C (Fd-3m, No. 227), Bi_C, 1 × 10²⁰ cm⁻³ neutral defects, each with 1 unpaired spin by r2SCAN + T-matrix and Boltzmann transport (remark: this method missed its lab check; leaves out scattering by the defect's spin or reorientation) => lattice thermal conductivity at room temperature with defect scattering from the mass difference only 488 W m-1 K-1, κL (300 K, defect IFC perturbation only) 555 W m-1 K-1
zinc-blende Si0.5Ge0.5, Ni_Si, an ordered alloy, charge +1, spin 1/2, about C3v symmetry, nucleus: Ge with 4 Si at 2.40 Å, 6.04 Å from the atom with the most spin, mean of 3 alike by HSE (remark: sensitive to the k-mesh; the isotropic part lacks core polarization) => ⁷³Ge hyperfine principal value A1 (ordered by increasing magnitude) -4.08 MHz, ⁷³Ge hyperfine principal value A2 (ordered by magnitude) -4.32 MHz, principal component of A(⁷³Ge) with the largest absolute value -8.85 MHz
amorphous mixed oxide of indium, gallium and zinc in the atomic proportions 5:1:6, O atom (bonded to 1 In and 3 Zn at 1.91 to 2.06 Å), melt-quench model no. 5, without defects by r²SCAN (remark: such values missed their lab check; a learned potential made the glass) => ¹⁷O quadrupolar coupling constant C_Q -2.14 MHz, EFG asymmetry parameter η 0.88
CH3CHOH adsorbed on Ru(0001) precovered with 2,3-dimethylbutadiene at 1.3 molecules per nm², 1.59 nm² cell, dmbd: 2,3-dimethylbutadiene by rev-vdW-DF2 (remark: this method missed its lab check on clean surfaces) => formation energy relative to CH4(g), H2O(g) and H2(g) 1.38 eV
gas-phase reaction TaBr4I + HI → TaBr3I2 + HBr by CCSD(T)//ωB97X-D3(BJ) (remark: the same calculation in ωB97M-V missed its lab check on transition metals' reaction enthalpies) => enthalpy of reaction at 298 K 7.3 kJ mol⁻¹
Ge, (V_Ge + V_Ge) complex, global-minimum configuration found for each charge state by HSEsol (remark: the spin is unsure) => relaxation volume in charge state 0 -29.6 Å^3, formation energy sensitivity to equibiaxial tensile strain in the (001) plane for the defect with charge 0, ∂E_form/∂ε 182 meV/%, lowest slope of formation energy vs. tensile strain among defect orientations, uniaxial stress along [110], charge 0 27 meV/%, highest slope of formation energy vs. tensile strain among defect orientations, uniaxial stress along [110], charge 0 150 meV/%
H_i close to the Ge(001)–Al2O3 boundary, 3.9 Å on the Ge side of interface 1, the top Ge(001) face under Al2O3, coordinated by 2 Ge at charge +1 and by 1 Ge at charge -1 by HSE (remark: one site in one model; a metastable level; this method missed its lab check; includes rebonding) => offset ΔQ of the potential energy minima in the configuration coordinate diagram, 0/-1 9.1 amu^½ Å
Ga-Zn-O in the amorphous phase (Ga:Zn at. ratio 5:1), O atom (bonded to 2 Ga and 1 Zn; 3.11 Å from the defect) at interstitial H (charge +1; as a hydroxyl; nearest metals Ga at 2.4 Å, Zn at 2.6 Å, Ga at 2.6 Å, Zn at 3.1 Å and Ga at 3.1 Å) by HSE06 on r2SCAN geometries (remark: such values missed their lab check; a learned potential made the glass; includes a lasting rearrangement of the glass) => ¹⁷O quadrupolar coupling constant C_Q 6.21 MHz
CH3CH2CH adsorbate on Rh(100) by RPBE//rev-vdW-DF2 (remark: the same calculation in rev-vdW-DF2 missed its lab check) => E_f (vs. CH4(g), H2(g)) 2.66 eV
NH2/NH-terminated β-Si3N4(0001) (6.0 NH2 nm⁻², 6.0 NH nm⁻²), band of the antisymmetric N-H stretch of weakly hydrogen-bonded NH2 bonded to Si (7 modes per cell) at the reacting site before the step N-H* + HfI4 → N-HfI3* + HI, in-plane cell area of 1.5 nm² by GGA-PBEsol (remark: not checked against measurements) => infrared band strength per cell for out-of-plane polarisation 53 km/mol
interstitial H in amorphous In-Ga-Sn-Zn oxide (In:Ga:Sn:Zn = 2:1:1:2), mean over sites, Fermi level at the conduction band minimum, against ½H2 by r²SCAN (remark: a learned potential made the glass; not checked against measurements) => E^f (q = +1) -1.03 eV, E_form at charge -1 (only hydride sites included at charge -1) 1.43 eV
reaction Ni(CH2CHCH2)Cp(g) + 3 H2(g) → Ni(s) + 4 C2H4(g) by rev-vdW-DF2 (remark: this method missed its lab check, putting depositions too far uphill) => ZPE-uncorrected reaction energy (electronic energies only) -0.39 eV, free energy of reaction, ΔGr, at 200 °C and a partial pressure of 1 bar for each gas -0.50 eV, free energy of reaction, ΔGr, at 300 °C and a partial pressure of 1 bar for each gas -0.60 eV, free energy of reaction, ΔGr, at 400 °C and a partial pressure of 1 bar for each gas -0.69 eV
gas-phase ligand exchange between Ta(N(CH3)2)5 and Al(CH3)3 yielding Ta(N(CH3)2)4(CH3) and Al(N(CH3)2)(CH3)2 by ωB97X-D3(BJ) => reacting Ta-N bond length in reactant 1 2.02 Å, Mayer bond order of the reacting Ta-N bond in the first reactant 1.10, Hirshfeld charge of Ta in the first reactant 0.73 e, second reactant's reacting Al–C bond length 1.96 Å, Mayer bond order of the reacting Al-C bond in the second reactant 1.05, Hirshfeld charge at the Al center of the second reactant 0.59 e
polar orthorhombic (Pca21) Hf0.5Zr0.5O2 with Er on 6.25% of the cation sites and compensating vacancies on 1.56% of the O sites, (111) film at 0% biaxial strain, one quasi-random Hf15Zr15Er2O63 cell, uniform polarization reversal with the polar and spacer layers swapping roles by HSE06 on r2SCAN+rVV10 geometries (remark: 4f levels left out) => theoretical electronic band gap (at the transition state) 5.23 eV
the reaction HCHO* → HCO* + H* on Al-terminated Ni2Al3(10-11) by harmonic transition-state theory on rev-vdW-DF2 (remark: this method missed its lab check on barriers; the barrier may be too low, as DFT didn't follow the whole path) => log10 k_fwd (s⁻¹) at 200 °C 5.3, log10 k_fwd (s⁻¹) at 300 °C 6.7, log10 k_fwd (s⁻¹) at 400 °C 7.7, 300 °C reverse rate constant per site at unit coverages, log10(k/s⁻¹) 3.5, log10 of the fraction of gas-phase collisions with the surface that lead to reaction at 300 °C 0.0
aqueous oxidation of the Si-As bond of SiH2(OH)-AsH2 (a cluster model of arsenic-doped silicon) by H2O2 with HF, microsolvated by 3 additional waters, 1 M etchant with its components preassociated, oxidation via a stepwise route by ωB97M-V/SMD//B3LYP-D4 (remark: this method missed its lab check) => Gibbs free energy of association of the separated reactants into the reactant complex at 25 °C 19.1 kJ mol⁻¹, ΔG(INT) vs. separated reactants (adduct, 25 °C) 82.7 kJ mol⁻¹, Gibbs energy of the second transition state relative to the separated reactants, As-O forms, Si-As breaks, O-O breaks and 2 H transfers, 25 °C 86.1 kJ mol⁻¹, free energy of the product complex with respect to the isolated reactants at 25 °C -380.8 kJ mol⁻¹
In-Zn-O in the amorphous phase (In:Zn at. ratio 1:2), In atom (neighbours O at 2.14, 2.16, 2.20, 2.23 and 2.25 Å; H at 1.90 Å; nearest metal Zn at 3.00 Å; 1.9 Å from the defect) at an O vacancy holding one H (charge +1; as H on metal; the missing O was bonded to 2 In and 2 Zn; nearest metals Zn at 1.9 Å, In at 2.0 Å, Zn at 2.3 Å, In at 2.4 Å and Zn at 3.3 Å) by HSE06 ΔSCF on r2SCAN geometries (remark: not checked against measurements; a learned potential made the glass; without the cell's charged background, about 0.2 eV higher per unit of positive charge) => ΔEB(In 3d) with respect to the pristine-film In average -0.38 eV
HfO2 on GaN(0001), O vacancy (charge 0; 2.5 Å into the amorphous HfO2 from the interface at the Ga face (0001) of GaN; nearest its centre are O at 0.8 Å, Hf at 1.9 Å and O at 2.2 Å) in a stack by PBEsol on HSE06 geometries (remark: atoms' shifts narrowly missed their lab check; one small model of the interface; atoms move off their sites) => defect-induced Hf 4f XPS binding energy shift in the initial-state approximation for the one atom of the higher-valued of 2 types located 2.6 Å from the center of the defect -0.02 eV, change in initial-state O 1s binding energy caused by the defect at one atom 2.6 Å from its centre 0.05 eV, change in initial-state O 1s binding energy caused by the defect at one atom 2.8 Å from its centre -0.02 eV, change in initial-state O 1s binding energy caused by the defect at one atom 3.0 Å from its centre 0.07 eV, change in initial-state O 1s binding energy caused by the defect at one atom 3.1 Å from its centre -0.07 eV, change in initial-state Hf 4f binding energy caused by the defect at one atom 3.1 Å from its centre -0.04 eV
reaction Hhfac* → hfac* + H* on Al/Cu-terminated θ-CuAl2(101), Hhfac: hexafluoroacetylacetone (enol), hfac: hexafluoroacetylacetonate by harmonic transition-state theory on r2SCAN+rVV10//rev-vdW-DF2 (remark: the same calculation in rev-vdW-DF2 missed its lab check on barriers; the surface itself rearranges) => log10 k_fwd (s⁻¹) at 200 °C 3.2, log10 k_fwd (s⁻¹) at 300 °C 4.8, log10 k_fwd (s⁻¹) at 400 °C 6.0, 300 °C reverse rate constant per site at unit coverages, log10(k/s⁻¹) -0.7, log10 of the fraction of gas-phase collisions with the surface that lead to reaction at 300 °C 0.0
cleavage by HF2⁻ of the Si–N bond of Si(SiH3)3–NHSiH3, a silicon-rich silicon nitride cluster, in aqueous medium, 3 additional explicit water molecules, 1 M etchant, associative mechanism by ωB97M-V/SMD//B3LYP-D4 (remark: this method missed its lab check) => Gibbs free energy of association of the separated reactants into the reactant complex at 25 °C 29.6 kJ mol⁻¹, free energy of TS1 (Si–F formation with H transfer) relative to the isolated reactants at 25 °C 44.7 kJ mol⁻¹, ΔG(INT) vs. separated reactants (adduct, 25 °C) 1.4 kJ mol⁻¹, free energy of the product complex with respect to the isolated reactants at 25 °C -18.1 kJ mol⁻¹
TiO2/ZrO2 superlattice (anatase structure, (001) orientation), 2/1 cation monolayers per period, unstressed, C2/c phase, axes as in the undistorted anatase cell, a ≤ b by PBEsol on r2SCAN+rVV10 geometries (remark: this method missed its lab check) => electronic dielectric constant along a 5.76, bb component of the electronic dielectric tensor 5.76, optical dielectric constant along the c axis 5.34
GaN(0001) with 0.75 ML Cl (three per four top-layer Ga atoms), one impact of a neutral 35 eV Ar atom, incident along the surface normal, impact point 0.1 Å from the centre of the widest gap among the topmost atoms, path 0.89 Å from Ga at 0.1 Å below the top and 0.96 Å from N at 0.7 Å below the top, substrate at 0 K, snapshot at maximum force on the projectile by RPBE on r2SCAN geometries (remark: not checked against measurements; one trajectory, not a mean) => potential energy relative to the slab at rest and the projectile at infinity 17.11 eV
the aqueous cleavage of the B-O bond of B(OH)2-OSi(OH)3 (a cluster model of borosilicate glass) by acid hydrolysis with H3O⁺, 2 further explicit waters, etchant at 1 mol/L, associative path by r2SCAN-D4/SMD//B3LYP-D4 (remark: this method missed its lab check; probably too high, as the hydronium must stay beside the bond) => Gibbs free energy of association of the separated reactants into the reactant complex at 25 °C 18.2 kJ mol⁻¹, G(TS1) − G(separated reactants) for B–O formation at 25 °C 52.0 kJ mol⁻¹, free energy of intermediate 1 (adduct) at 25 °C with respect to the separated reactants 42.5 kJ mol⁻¹, Gibbs free energy of the second intermediate (adduct) relative to the separated reactants at 25 °C 60.2 kJ mol⁻¹, TS3 free energy vs. free reactants (H transfer with B-O bond rupture, 25 °C) 59.7 kJ mol⁻¹, free energy of the product complex with respect to the isolated reactants at 25 °C 28.6 kJ mol⁻¹
wurtzite AlN (P63mc), B on Al's site next to Mg on Al's site, charge 0, spin 1/2, about Cs symmetry, nucleus: Al with 4 N at 1.87 to 1.90 Å, 1.9 Å from the atom with the most spin by PBEsol on HSE06 geometries => ²⁷Al nuclear quadrupole coupling constant (NQCC) 4.20 MHz, site spin magnetisation (Voronoi-cell integration) 0.004 electrons
OH-terminated anatase TiO2(001) (4.7 terminal OH nm⁻²), Al atom (bonded to 3 Cl, and to O of the surface) of intact adsorbed AlCl3, at a coverage of 0.78/nm² by r2SCAN+rVV10 (remark: the real surface's full reconstruction is left out) => interatomic distance between bonded Al and Cl atoms 2.13 Å, r(Al_ads–O_surf) 1.81 Å, Δz above the uppermost heavy atom of the adsorbate-free surface 1.7 Å
single-silanol-terminated (101) surface of α-cristobalite SiO2 with a hydroxyl density of 4.9 nm⁻², etch step (*NH)SiF(CH3)2 + HF(g) + H2O(g) → *NH2 + H2O(g) + SiF2(CH3)2(g) (HF breaking the last Si-N back bond, with H2O as the proton's relay), simulation cell of 1.63 nm² by HSE06-D3(BJ)//r2SCAN+rVV10 with a ωB97M-V cluster correction (remark: not checked against measurements) => E(slab with both reactants co-adsorbed) − E(slab) − ΣE(isolated molecules) -1.24 eV, reaction energy from separated reactants to separated products -0.49 eV, ΔE (separated reactants → adsorbed products) -1.43 eV, E(both gaseous products desorbed) − E(both adsorbed) 0.95 eV
VSi2 (P6222, No. 180), He at a vacancy trap on the V sublattice, He adjacent to 10 Si and 4 V, E_f(vacancy) included, reference states: He gas for the solute, pure V for the removed atom by RPBE on rescaled r2SCAN geometries (remark: not checked against measurements) => heat of solution without zero-point correction 4.54 eV, ZPE-corrected solution energy (ZPE from r2SCAN) 4.65 eV
O vacancy with added N near the amorphous Al2O3/amorphous InGaZn4O7 interface, a-InGaZn4O7 side of interface 1, d = 2.2 Å by HISS (remark: one site in one model; a lower structure may be missing; the defect moves or rebonds away from this site; includes a wider rearrangement of the stack; not checked against measurements) => binding energy of N relative to a free N atom (positive if bound), Fermi level at the VBM of amorphous InGaZn4O7 8.23 eV, binding energy with respect to atomic N (positive = exothermic binding) at EF = EV + Eg/2 of amorphous InGaZn4O7 3.38 eV
Ga-Zn-O in the amorphous phase (Ga:Zn at. ratio 1:1), Ga atom (bonded to 5 O; 3.29 Å from the defect) at an O vacancy (charge +2; the missing O was bonded to 4 Zn; nearest metals Zn at 1.8 Å, Zn at 2.1 Å, Zn at 2.4 Å, Zn at 2.5 Å and Ga at 3.0 Å) by LAK on r2SCAN geometries (remark: such values missed their lab check; a learned potential made the glass) => ⁷¹Ga QCC (C_Q) 6.2 MHz
hexagonal La2O3, Sn_La, M_tot = 1 μ_B at q = 0, M_tot = 0 μ_B at q = -1 by DD-r2SCAN (remark: one charge is never the lowest (negative U); the host also self-traps holes; such barriers missed their lab check, and real ones can be far lower) => classical hole capture barrier at charge -1 from the configuration coordinate diagram 0.99 eV, hole capture barrier from Marcus theory (initial charge state -1) 0.71 eV
Si(111), with one OH on each top Si atom, ordered monolayer of the silanetriol C18H40O3Si (O-H* + R-Si(OH)3 → O-Si(OH)2R* + H2O, R = octadecyl), coverage 3.91 molecules nm⁻², 2 per surface cell by rev-vdW-DF2 (remark: this kind of calculation missed its lab check; such changes were mostly too negative; the silanes aren't cross-linked) => Φ_coated − Φ_uncoated (step in E_vac at zero band bending) 0.17 eV
In-Zn-O in the amorphous phase (In:Zn at. ratio 5:1), In atom (bonded to 5 O; 2.64 Å from the defect) at interstitial H (charge +1; as a hydroxyl; nearest metals Zn at 2.4 Å, In at 2.6 Å, Zn at 2.7 Å, In at 2.7 Å and In at 2.8 Å) by HSE06 on r2SCAN geometries (remark: such values missed their lab check, which had only other elements; a learned potential made the glass) => ¹¹⁵In NQCC (C_Q) -220 MHz